DFT-r2SCAN predicts that the (110) facet of Fe2Al (I4/mmm, No. 139) (10.1-Å-thick slab) has a magnetic moment of 1.67 μB per atom. DFT-PBEsol predicts that the (100) facet of dirubidium tetrachlorochromate (Rb2CrCl4) (I4/mmm, No. 139) (5.0-Å-thick slab) has a magnetic moment of 0.57 μB per atom. DFT-PBEsol predicts that AuBe5-type HfNi5 has a magnetic moment of 0.05 μB per atom. DFT-PBEsol gives RhAgP2O8 (C2/m, No. 12) a magnetic moment of 0.00 μB per atom. DFT-HSE06 predicts that a thin film exposing the (110) face of W2Mo3 (ca. 9 Å thick, outermost molybdenum exchanged for cobalt) (remark: doubtful: the result may owe much to the strain of another method's geometry) has a magnetic moment of 0.56 μB per atom. DFT-HSE06 predicts that the (100) facet of perovskite gadolinium chromite (11.0-Å-thick slab) (remark: not the ground state) has a magnetic moment of 2.00 μB per atom. DFT-r2SCAN gives ScCr2Te4 (C2/m, No. 12) a magnetic moment of 1.00 μB per atom. r2SCAN+rVV10 gives the (010) facet of PtNiCu3 (Imm2, No. 44) (5.3-Å-thick slab) a magnetic moment of 0.13 μB per atom.